crystal & symmetry & case & functional & remark & result \\
\hline
InAg$_4$Sc$_5$ & No. 123 & - & HSE06 & - & density of states within about 0.2 eV of the Fermi energy 0.554 states/eV per atom \\
Al$_3$IrSc$_4$ & No. 47 & neutral Sc antisite on the Al site (next to 6 Al and 8 Sc), 32-atom host supercell & r²SCAN+SOC & - & density of states within about 0.4 eV of the Fermi energy 0.535 states/eV per atom \\
In8PAs6Sb & Fmm2 & Al substituting for In (next to 2 As, 1 P and 1 Sb), 1 in 16 & HSE06 & - & calculated width of the largest electronic gap close to E$_F$ 0.502 eV; calculated electronic gap between occupied and empty levels 0.502 eV \\
CuAuTiHf (110) surface & No. 99 & 11.6 Å slab & PBEsol & - & surface energy γ 1.84 J/m² \\
In$_7$P$_4$As$_3$ & No. 160 & - & HSE06 & - & calculated width of the largest electronic gap close to E$_F$ 0.807 eV; calculated electronic gap between occupied and empty levels 0.807 eV \\
MgRuO4 & I41/a & - & LAK & doubtful: it includes the strain energy of another functional's geometry & ΔH$_f$ -1.63 eV atom⁻¹ \\
Ga$_2$PtZr & No. 62 & neutral Pt antisite on the Zr site, 32-atom host supercell & HSE06 & - & density of states within about 0.4 eV of the Fermi energy 0.262 states/eV per atom \\
Na$_2$CN$_2$ & No. 12 & - & r²SCAN+D3(BJ) & - & calculated band gap 3.92 eV \\